Simulation summary

r2SCAN meta-GGA gives RbAgCO3 in Ibca a cell volume per atom of 15.7 A^3/atom.
r2SCAN meta-GGA predicts that SrCuSbS3 in P2_1/m, monoclinic has a cell volume per atom of 22.9 A^3/atom.